DFT results

With LC-ωPBE-D3(BJ)/SMD//B3LYP-D4 with no outer waters and a literature proton hydration energy, we obtain for the aqueous-phase deprotonation reaction [CrCl(H₂O)₅]²⁺ → [CrCl(OH)(H₂O)₄]⁺ + H⁺ (remark: the same calculation in ωB97M-V/SMD missed its lab check; the method's mean absolute error on like measurements is 4.1 log units) a pKa at 25 °C of -0.3.
Calculations on the aqueous deprotonation step [SbCl(OH)₅]⁻ → [SbOCl(OH)₄]²⁻ + H⁺ with ωB97M-V/SMD//B3LYP-D4 with no outer waters and a literature proton hydration energy (remark: this method missed its lab check; the method's mean absolute error on like measurements is 4.1 log units) yield a pKa at 25 °C of 19.2 and a standard Gibbs energy of reaction at 25 °C of 109.7 kJ/mol.